r2SCAN+rVV10//rev-vdW-DF2 run on the reaction CNH2* → NH2* + C* on Al-terminated Al3Ta(110) (remark: the same calculation in rev-vdW-DF2 missed its lab check) finished: E_a from the adsorbed reactant = 0.85 eV